DFT results

PBEsol run on As1 Fr1 Li2, film with its surfaces parallel to the (010) planes, film thickness ~14 Å, plane indexed on the ordered lattice, In replacing the outermost Li atoms finished: mean distance to the nearest neighbour = 2.884 Å, height between the outermost atoms = 14.03 Å, distance from a replaced site to the nearest atom of the rest of the film = 2.918 Å
r2SCAN run on Ag1 In1 Ti1 (space group C2/m), (100) slab, 7.1 Å thin film finished: mean distance to the nearest neighbour = 2.853 Å, distance between the film's outermost nuclei = 5.143 Å, shortest distance between two atoms = 2.790 Å